Relaxed structures from a DFT study of Al substituting for Si at the coincidence interface of tetragonal MoSi2(110) with Ta-terminated WC-type TaN(0001)

They can include metastable forms and reference structures, such as a clean host or a free molecule. Learned potentials proposed many of the starting structures, and made any amorphous part.

A periodic cell (AlMo24N27Si47Ta36), relaxed in r2SCAN with the first 30 atoms held:
135
Lattice="9.0347 0 0 4.4959 7.8367 0 -0.1181 0.2051 24.6637" pbc="T T T"
Si 6.396 1.415 0.064
Si 6.456 6.654 0.063
N 3.025 5.264 20.648
N 9.002 5.301 20.585
N 1.533 2.676 20.651
N 4.552 2.669 20.668
N 7.564 2.652 20.658
N 6.036 5.262 20.691
N 4.522 7.891 20.704
N 7.547 7.896 20.689
N 10.575 7.888 20.663
Ta 10.449 4.485 22.004
Ta 9.118 1.787 22.111
Ta 3.07 1.867 22.112
Ta 4.491 4.326 22.139
Ta 7.537 4.374 22.051
Ta 9.072 7.039 22.062
Ta 12.073 6.965 22.113
Ta 6.097 1.79 22.206
Ta 6.049 6.993 22.217
Si 8.618 5.545 24.273
Si 1.763 1.58 24.407
Si 4.114 2.877 24.397
Si 8.509 3.006 24.384
Si 4.082 5.661 24.409
Si 10.723 6.897 24.375
Mo 4.014 0.326 24.519
Mo 8.524 0.362 24.508
Mo 10.94 4.186 24.495
Mo 6.291 4.3 24.497
Si 9.83 3.4 2.031
Si 0.77 0.788 2.075
Si 5.267 0.767 2.143
Mo 3.039 2.081 2.079
Mo 7.563 2.109 2.086
Si 5.292 3.407 2.073
Si 3.03 4.695 2.055
Si 7.55 4.704 2.065
Mo 5.271 6.009 2.099
Mo 9.809 5.999 2.052
Si 7.562 7.326 2.145
Si 12.053 7.317 2.077
Mo 8.686 0.135 4.338
Si 1.92 1.451 4.344
Si 4.141 2.736 4.343
Mo 6.418 4.05 4.34
Mo 10.935 4.049 4.335
Si 8.689 5.356 4.329
Si 10.917 6.649 4.332
Mo 4.168 0.127 4.356
Si 6.442 1.448 4.361
Si 8.679 2.74 4.361
Si 4.159 5.36 4.363
Si 6.392 6.655 4.367
Si 0.775 0.781 6.604
Si 5.278 0.781 6.631
Mo 3.031 2.084 6.611
Mo 7.551 2.08 6.608
Si 5.289 3.395 6.603
Si 9.817 3.413 6.638
Si 3.014 4.686 6.62
Si 7.515 4.683 6.591
Mo 5.278 6.01 6.611
Mo 9.816 6.022 6.56
Si 7.554 7.314 6.646
Si 12.071 7.322 6.6
Al 8.67 5.354 8.786
Si 10.868 6.626 8.821
Mo 8.694 0.124 8.872
Mo 4.156 0.178 8.916
Si 1.909 1.448 8.932
Si 6.419 1.425 8.885
Si 4.145 2.743 8.915
Si 8.663 2.726 8.895
Mo 6.379 4.018 8.866
Mo 10.959 4.033 8.884
Si 4.155 5.35 8.887
Si 6.4 6.655 8.905
Si 7.55 4.733 10.891
Si 12.007 7.287 10.897
Mo 7.545 2.03 11.13
Mo 3.016 2.218 11.148
Mo 5.3 5.973 11.142
Mo 9.778 5.984 11.145
Si 0.791 0.704 11.234
Si 5.274 0.696 11.244
Si 5.383 3.377 11.218
Si 9.728 3.413 11.203
Si 2.996 4.785 11.226
Si 7.556 7.341 11.315
Ta 7.535 4.437 13.405
Ta 12.084 7.079 13.422
Ta 6.011 1.834 13.514
Ta 9.088 1.849 13.513
Ta 4.445 4.413 13.488
Ta 10.638 4.404 13.516
Ta 3.051 1.677 13.636
Ta 6.011 7.041 13.568
Ta 9.07 7.044 13.565
N 7.553 2.668 14.92
N 6.026 5.29 14.932
N 9.063 5.29 14.937
N 1.538 2.672 14.979
N 4.534 2.68 14.983
N 3.037 5.288 14.958
N 7.535 7.843 15.047
N 4.524 7.913 14.968
N 10.561 7.919 14.964
Ta 7.547 4.411 16.345
Ta 3.037 1.792 16.415
Ta 6.05 1.805 16.383
Ta 9.062 1.805 16.38
Ta 4.538 4.412 16.374
Ta 10.558 4.413 16.366
Ta 6.032 7.016 16.407
Ta 9.05 7.017 16.395
Ta 12.061 7.032 16.363
N 1.527 2.667 17.815
N 4.549 2.669 17.828
N 7.55 2.668 17.805
N 3.032 5.288 17.8
N 6.038 5.28 17.813
N 9.044 5.277 17.791
N 4.524 7.891 17.821
N 7.531 7.889 17.837
N 10.56 7.899 17.814
Ta 9.065 1.794 19.247
Ta 7.539 4.41 19.218
Ta 10.552 4.412 19.215
Ta 9.042 7.026 19.233
Ta 12.061 7.018 19.245
Ta 3.038 1.795 19.263
Ta 6.057 1.794 19.262
Ta 4.536 4.41 19.254
Ta 6.033 7.02 19.28

A periodic cell (AlMo24N27Si47Ta36), relaxed in r2SCAN with the first 30 atoms held:
135
Lattice="9.0347 0 0 4.4959 7.8367 0 -0.1181 0.2051 24.6637" pbc="T T T"
Si 6.396 1.415 0.064
Si 6.456 6.654 0.063
N 3.025 5.264 20.648
N 9.002 5.301 20.585
N 1.533 2.676 20.651
N 4.552 2.669 20.668
N 7.564 2.652 20.658
N 6.036 5.262 20.691
N 4.522 7.891 20.704
N 7.547 7.896 20.689
N 10.575 7.888 20.663
Ta 10.449 4.485 22.004
Ta 9.118 1.787 22.111
Ta 3.07 1.867 22.112
Ta 4.491 4.326 22.139
Ta 7.537 4.374 22.051
Ta 9.072 7.039 22.062
Ta 12.073 6.965 22.113
Ta 6.097 1.79 22.206
Ta 6.049 6.993 22.217
Si 8.618 5.545 24.273
Si 1.763 1.58 24.407
Si 4.114 2.877 24.397
Si 8.509 3.006 24.384
Si 4.082 5.661 24.409
Si 10.723 6.897 24.375
Mo 4.014 0.326 24.519
Mo 8.524 0.362 24.508
Mo 10.94 4.186 24.495
Mo 6.291 4.3 24.497
Si 9.837 3.397 2.029
Si 0.775 0.785 2.072
Si 5.273 0.764 2.141
Mo 3.045 2.078 2.081
Mo 7.569 2.105 2.085
Si 5.299 3.405 2.073
Si 3.037 4.692 2.051
Si 7.557 4.702 2.063
Mo 5.277 6.007 2.1
Mo 9.816 5.997 2.054
Si 7.568 7.323 2.142
Si 12.059 7.315 2.077
Mo 8.696 0.128 4.342
Si 1.931 1.445 4.34
Si 4.154 2.731 4.341
Mo 6.431 4.043 4.337
Mo 10.946 4.046 4.334
Si 8.701 5.35 4.333
Si 10.927 6.641 4.33
Mo 4.183 0.119 4.354
Si 6.454 1.443 4.359
Si 8.689 2.735 4.354
Si 4.172 5.353 4.361
Si 6.404 6.646 4.362
Si 0.794 0.771 6.607
Si 5.295 0.768 6.626
Mo 3.053 2.076 6.607
Mo 7.57 2.076 6.608
Si 5.311 3.389 6.594
Si 9.841 3.387 6.618
Si 3.03 4.677 6.618
Si 7.545 4.682 6.598
Mo 5.3 5.999 6.606
Mo 9.812 6.001 6.59
Si 7.562 7.318 6.627
Si 12.091 7.312 6.601
Mo 6.427 4.029 8.845
Mo 10.963 4.045 8.844
Si 8.724 5.344 8.822
Si 10.914 6.626 8.815
Mo 4.182 0.121 8.881
Mo 8.726 0.11 8.866
Si 6.444 1.414 8.879
Si 4.181 2.733 8.899
Si 8.687 2.713 8.894
Si 4.181 5.336 8.884
Si 6.43 6.651 8.89
Si 1.937 1.448 8.952
Si 7.575 4.723 10.885
Si 12.034 7.266 10.888
Mo 7.542 1.99 11.118
Mo 3.136 2.175 11.123
Mo 5.327 5.956 11.129
Mo 9.791 6.005 11.11
Si 5.308 0.68 11.221
Si 5.421 3.371 11.213
Al 9.761 3.355 11.206
Si 2.989 4.756 11.232
Si 0.81 0.698 11.255
Si 7.566 7.344 11.328
Ta 7.538 4.422 13.396
Ta 12.078 7.08 13.419
Ta 5.979 1.827 13.509
Ta 9.054 1.833 13.536
Ta 4.446 4.409 13.487
Ta 10.634 4.425 13.541
Ta 3.001 1.696 13.633
Ta 6.004 7.024 13.571
Ta 9.053 7.056 13.556
N 7.54 2.668 14.921
N 6.019 5.289 14.937
N 9.058 5.295 14.936
N 1.52 2.678 14.991
N 4.516 2.676 14.98
N 3.034 5.291 14.962
N 7.525 7.849 15.04
N 4.513 7.908 14.975
N 10.549 7.92 14.962
Ta 7.539 4.412 16.344
Ta 3.028 1.794 16.416
Ta 6.04 1.805 16.381
Ta 9.053 1.806 16.387
Ta 4.531 4.412 16.374
Ta 10.55 4.416 16.373
Ta 6.025 7.017 16.409
Ta 9.042 7.02 16.392
Ta 12.053 7.033 16.365
N 1.522 2.668 17.819
N 4.543 2.669 17.828
N 7.543 2.669 17.806
N 3.028 5.289 17.802
N 6.033 5.281 17.814
N 9.037 5.279 17.792
N 4.519 7.891 17.824
N 7.526 7.889 17.837
N 10.554 7.899 17.813
Ta 9.062 1.795 19.249
Ta 7.536 4.41 19.218
Ta 10.549 4.412 19.217
Ta 9.039 7.027 19.232
Ta 12.059 7.018 19.245
Ta 3.035 1.795 19.263
Ta 6.054 1.794 19.262
Ta 4.534 4.41 19.254
Ta 6.03 7.02 19.28

A slab (AlMo24N27Si47Ta36), relaxed in r2SCAN with the first 30 atoms held:
135
Lattice="9.0347 0 0 4.4959 7.8367 0 0 0 35.28" pbc="T T F"
N 6.079 0.051 13.647
N 7.564 2.652 13.641
N 10.568 2.676 13.634
N 3.025 5.264 13.631
N 9.002 5.301 13.569
N 3.051 0.059 13.673
N 9.061 0.054 13.688
N 4.552 2.669 13.652
N 6.036 5.262 13.674
Ta 7.537 4.374 15.035
Ta 10.449 4.485 14.988
Ta 9.072 7.039 15.046
Ta 9.118 1.787 15.095
Ta 3.07 1.867 15.096
Ta 4.491 4.326 15.123
Ta 12.073 6.965 15.097
Ta 6.097 1.79 15.19
Ta 6.049 6.993 15.201
Si 8.618 5.545 17.257
Si 1.763 1.58 17.391
Si 4.114 2.877 17.381
Si 8.509 3.006 17.367
Si 4.082 5.661 17.393
Si 10.723 6.897 17.359
Mo 4.014 0.326 17.503
Mo 8.524 0.362 17.492
Mo 10.94 4.186 17.479
Mo 6.291 4.3 17.481
Si 6.278 1.62 17.712
Si 6.337 6.859 17.71
Al 1.531 0.92 4.512
Ta 3.098 1.83 6.5
Ta 6.048 1.806 6.513
Ta 8.999 1.83 6.499
Ta 4.545 4.402 6.513
Ta 7.537 4.402 6.509
Ta 10.56 4.433 6.495
Ta 6.035 6.949 6.503
Ta 9.068 7.009 6.498
Ta 12.039 7.009 6.501
N 3.051 0.047 7.954
N 9.054 0.046 7.955
N 6.055 0.05 7.967
N 4.557 2.675 7.978
N 7.536 2.674 7.974
N 10.564 2.677 7.95
N 6.037 5.261 7.976
N 9.053 5.281 7.961
N 12.06 5.281 7.965
Ta 3.034 1.792 9.358
Ta 6.049 1.792 9.372
Ta 9.063 1.791 9.356
Ta 4.534 4.408 9.371
Ta 7.547 4.408 9.362
Ta 10.559 4.406 9.351
Ta 6.033 7.024 9.364
Ta 9.044 7.021 9.356
Ta 12.059 7.02 9.363
N 0.036 0.052 10.805
N 3.033 0.054 10.802
N 6.056 0.058 10.802
N 1.53 2.66 10.791
N 4.544 2.662 10.81
N 7.55 2.658 10.8
N 3.03 5.279 10.796
N 6.034 5.286 10.805
N 9.048 5.281 10.782
Ta 3.037 1.793 12.236
Ta 6.056 1.791 12.249
Ta 9.066 1.792 12.229
Ta 4.535 4.407 12.241
Ta 7.539 4.409 12.21
Ta 10.551 4.409 12.2
Ta 9.04 7.026 12.212
Ta 12.061 7.015 12.232
Ta 6.034 7.02 12.258
Si 0.653 0.996 19.725
Mo 2.922 2.288 19.722
Mo 7.447 2.316 19.728
Si 5.175 3.614 19.726
Si 9.711 3.608 19.681
Si 2.914 4.904 19.706
Si 7.435 4.913 19.719
Mo 5.152 6.217 19.742
Mo 9.691 6.207 19.696
Si 11.934 7.523 19.729
Si 5.152 0.976 19.793
Si 7.443 7.532 19.794
Mo 4.055 0.337 21.997
Mo 8.567 0.342 21.981
Si 1.799 1.657 21.992
Si 6.326 1.657 22.012
Si 4.031 2.948 21.996
Si 8.562 2.951 22.009
Mo 6.303 4.26 21.981
Mo 10.82 4.259 21.975
Si 4.043 5.568 22.015
Si 8.572 5.564 21.993
Si 6.278 6.863 22.016
Si 10.802 6.858 21.99
Mo 2.914 2.296 24.249
Mo 7.434 2.308 24.241
Mo 5.17 6.21 24.243
Mo 9.68 6.215 24.23
Si 0.655 0.989 24.259
Si 5.176 0.99 24.267
Si 5.181 3.61 24.268
Si 9.696 3.607 24.271
Si 2.902 4.905 24.259
Si 7.418 4.905 24.261
Si 7.422 7.524 24.28
Si 11.954 7.532 24.278
Mo 4.059 0.337 26.485
Mo 8.544 0.325 26.451
Mo 6.299 4.257 26.496
Mo 10.818 4.265 26.483
Si 8.56 5.566 26.519
Si 10.805 6.867 26.514
Si 1.785 1.643 26.588
Si 6.328 1.659 26.551
Si 4.019 2.937 26.552
Si 8.569 2.915 26.577
Si 4.058 5.574 26.55
Si 6.263 6.894 26.579
Mo 9.702 6.228 28.642
Mo 2.907 2.293 28.709
Mo 7.436 2.325 28.719
Si 5.186 3.613 28.735
Si 2.875 4.919 28.75
Mo 5.188 6.205 28.719
Si 11.961 7.537 28.717
Si 5.17 0.959 28.751
Si 9.706 3.663 28.785
Si 7.454 4.926 28.752
Si 7.479 7.508 28.786

A slab (AlMo24N27Si47Ta36), relaxed in r2SCAN with the first 30 atoms held:
135
Lattice="9.0347 0 0 4.4959 7.8367 0 0 0 35.28" pbc="T T F"
N 6.079 0.051 13.647
N 7.564 2.652 13.641
N 10.568 2.676 13.634
N 3.025 5.264 13.631
N 9.002 5.301 13.569
N 3.051 0.059 13.673
N 9.061 0.054 13.688
N 4.552 2.669 13.652
N 6.036 5.262 13.674
Ta 7.537 4.374 15.035
Ta 10.449 4.485 14.988
Ta 9.072 7.039 15.046
Ta 9.118 1.787 15.095
Ta 3.07 1.867 15.096
Ta 4.491 4.326 15.123
Ta 12.073 6.965 15.097
Ta 6.097 1.79 15.19
Ta 6.049 6.993 15.201
Si 8.618 5.545 17.257
Si 1.763 1.58 17.391
Si 4.114 2.877 17.381
Si 8.509 3.006 17.367
Si 4.082 5.661 17.393
Si 10.723 6.897 17.359
Mo 4.014 0.326 17.503
Mo 8.524 0.362 17.492
Mo 10.94 4.186 17.479
Mo 6.291 4.3 17.481
Si 6.278 1.62 17.712
Si 6.337 6.859 17.71
Ta 3.038 1.795 6.507
Ta 6.049 1.796 6.507
Ta 9.061 1.794 6.506
Ta 4.537 4.408 6.508
Ta 7.546 4.407 6.503
Ta 10.56 4.407 6.5
Ta 6.034 7.02 6.509
Ta 9.046 7.021 6.503
Ta 12.059 7.02 6.506
N 0.031 0.053 7.975
N 3.039 0.054 7.974
N 6.055 0.055 7.971
N 1.529 2.663 7.97
N 4.541 2.665 7.975
N 7.552 2.664 7.971
N 3.03 5.279 7.97
N 6.037 5.28 7.973
N 9.05 5.279 7.965
Ta 10.559 4.407 9.349
Ta 3.037 1.794 9.363
Ta 6.049 1.794 9.364
Ta 9.06 1.793 9.361
Ta 4.536 4.407 9.363
Ta 7.545 4.407 9.353
Ta 6.033 7.02 9.369
Ta 9.045 7.021 9.354
Ta 12.058 7.02 9.361
N 0.035 0.051 10.81
N 3.035 0.054 10.807
N 6.056 0.059 10.803
N 1.53 2.661 10.796
N 4.545 2.662 10.811
N 7.548 2.659 10.801
N 3.031 5.278 10.796
N 6.034 5.284 10.806
N 9.047 5.28 10.782
Ta 3.037 1.793 12.238
Ta 6.055 1.791 12.248
Ta 9.066 1.792 12.231
Ta 4.535 4.407 12.24
Ta 7.538 4.409 12.208
Ta 10.551 4.409 12.199
Ta 9.039 7.026 12.212
Ta 12.061 7.015 12.232
Ta 6.034 7.02 12.259
Si 0.654 0.996 19.724
Mo 2.923 2.288 19.725
Mo 7.448 2.317 19.731
Si 5.177 3.615 19.724
Si 9.713 3.608 19.68
Si 2.915 4.904 19.703
Si 7.437 4.913 19.716
Mo 5.154 6.217 19.745
Mo 9.693 6.207 19.7
Si 11.936 7.524 19.73
Si 5.153 0.976 19.792
Si 7.445 7.532 19.793
Mo 4.058 0.336 22
Mo 8.57 0.343 21.986
Si 1.802 1.657 21.991
Si 6.329 1.658 22.012
Si 4.034 2.949 21.991
Si 8.566 2.952 22.007
Mo 6.308 4.261 21.983
Mo 10.822 4.26 21.978
Si 4.046 5.569 22.015
Si 8.577 5.566 21.993
Si 6.28 6.864 22.013
Si 10.805 6.858 21.99
Mo 2.921 2.298 24.247
Mo 7.443 2.301 24.248
Mo 5.17 6.219 24.25
Mo 9.689 6.219 24.243
Si 0.659 0.99 24.269
Si 5.179 0.988 24.269
Si 5.187 3.612 24.254
Si 9.704 3.61 24.267
Si 2.903 4.907 24.261
Si 7.427 4.908 24.255
Si 7.43 7.527 24.276
Si 11.955 7.532 24.274
Mo 4.059 0.337 26.499
Mo 8.561 0.333 26.496
Si 6.329 1.661 26.544
Si 4.035 2.944 26.522
Mo 6.311 4.262 26.471
Mo 10.82 4.261 26.498
Si 4.062 5.571 26.543
Si 8.578 5.574 26.529
Si 10.805 6.865 26.545
Si 1.815 1.658 26.569
Si 8.556 2.933 26.57
Si 6.274 6.87 26.572
Mo 2.981 2.333 28.705
Mo 7.384 2.343 28.719
Si 5.2 3.618 28.699
Si 7.431 4.911 28.74
Mo 5.18 6.147 28.719
Mo 9.694 6.222 28.689
Si 5.173 0.961 28.758
Si 9.739 3.617 28.799
Si 2.881 4.918 28.757
Si 7.457 7.556 28.8
Si 11.999 7.557 28.805
Al 0.666 0.992 28.898

A slab (AlMo24N27Si47Ta36), relaxed in r2SCAN with the first 30 atoms held:
135
Lattice="9.0347 0 0 4.4959 7.8367 0 0 0 35.28" pbc="T T F"
N 6.079 0.051 13.647
N 7.564 2.652 13.641
N 10.568 2.676 13.634
N 3.025 5.264 13.631
N 9.002 5.301 13.569
N 3.051 0.059 13.673
N 9.061 0.054 13.688
N 4.552 2.669 13.652
N 6.036 5.262 13.674
Ta 7.537 4.374 15.035
Ta 10.449 4.485 14.988
Ta 9.072 7.039 15.046
Ta 9.118 1.787 15.095
Ta 3.07 1.867 15.096
Ta 4.491 4.326 15.123
Ta 12.073 6.965 15.097
Ta 6.097 1.79 15.19
Ta 6.049 6.993 15.201
Si 8.618 5.545 17.257
Si 1.763 1.58 17.391
Si 4.114 2.877 17.381
Si 8.509 3.006 17.367
Si 4.082 5.661 17.393
Si 10.723 6.897 17.359
Mo 4.014 0.326 17.503
Mo 8.524 0.362 17.492
Mo 10.94 4.186 17.479
Mo 6.291 4.3 17.481
Si 6.278 1.62 17.712
Si 6.337 6.859 17.71
Ta 3.038 1.795 6.508
Ta 6.049 1.796 6.508
Ta 9.061 1.794 6.506
Ta 4.537 4.408 6.508
Ta 7.546 4.407 6.503
Ta 10.56 4.407 6.501
Ta 6.034 7.02 6.51
Ta 9.046 7.021 6.504
Ta 12.059 7.02 6.507
N 0.031 0.053 7.975
N 3.039 0.054 7.974
N 6.055 0.055 7.972
N 1.529 2.663 7.97
N 4.541 2.666 7.975
N 7.552 2.664 7.972
N 3.03 5.279 7.97
N 6.037 5.28 7.974
N 9.05 5.279 7.965
Ta 10.559 4.407 9.349
Ta 3.037 1.794 9.363
Ta 6.049 1.794 9.364
Ta 9.06 1.793 9.361
Ta 4.536 4.407 9.363
Ta 7.545 4.407 9.354
Ta 6.033 7.02 9.369
Ta 9.045 7.021 9.355
Ta 12.058 7.02 9.361
N 0.035 0.05 10.811
N 3.034 0.054 10.807
N 6.056 0.059 10.803
N 1.53 2.661 10.796
N 4.545 2.662 10.812
N 7.548 2.659 10.802
N 3.031 5.278 10.796
N 6.034 5.284 10.806
N 9.046 5.28 10.782
Ta 3.037 1.793 12.238
Ta 6.056 1.791 12.248
Ta 9.066 1.792 12.231
Ta 4.535 4.407 12.24
Ta 7.538 4.409 12.209
Ta 10.551 4.409 12.199
Ta 9.039 7.026 12.212
Ta 12.061 7.015 12.232
Ta 6.034 7.02 12.259
Si 0.653 0.996 19.725
Mo 2.923 2.288 19.723
Mo 7.448 2.316 19.729
Si 5.176 3.615 19.726
Si 9.712 3.608 19.682
Si 2.914 4.904 19.703
Si 7.436 4.913 19.719
Mo 5.153 6.217 19.743
Mo 9.692 6.207 19.697
Si 11.935 7.524 19.731
Si 5.152 0.976 19.792
Si 7.444 7.532 19.794
Mo 4.056 0.335 22.001
Mo 8.567 0.345 21.984
Si 1.799 1.658 21.994
Si 6.326 1.658 22.011
Si 4.032 2.95 21.992
Si 8.562 2.951 22.009
Mo 6.307 4.258 21.982
Mo 10.819 4.259 21.974
Si 4.043 5.567 22.014
Si 8.573 5.563 21.998
Si 6.279 6.863 22.012
Si 10.801 6.856 21.989
Mo 2.92 2.303 24.244
Mo 7.442 2.303 24.246
Mo 5.149 6.207 24.223
Mo 9.689 6.216 24.245
Si 0.661 0.975 24.277
Si 5.179 0.991 24.271
Si 5.183 3.609 24.26
Si 9.702 3.61 24.26
Si 2.904 4.906 24.263
Si 7.412 4.918 24.277
Si 7.436 7.531 24.278
Si 11.946 7.529 24.26
Mo 4.083 0.357 26.512
Mo 8.538 0.356 26.505
Si 1.818 1.659 26.543
Si 6.331 1.659 26.549
Si 4.033 2.949 26.546
Si 8.551 2.945 26.547
Mo 6.299 4.221 26.505
Mo 10.824 4.261 26.502
Si 8.582 5.58 26.542
Al 6.296 6.872 26.547
Si 10.802 6.86 26.546
Si 4.08 5.588 26.556
Mo 2.918 2.307 28.71
Mo 7.447 2.305 28.719
Mo 9.691 6.213 28.71
Si 0.646 0.95 28.751
Si 5.157 0.979 28.783
Si 5.205 3.605 28.772
Si 9.72 3.622 28.777
Si 2.883 4.895 28.775
Si 7.384 4.917 28.751
Mo 5.133 6.197 28.773
Si 7.455 7.543 28.786
Si 11.955 7.55 28.773
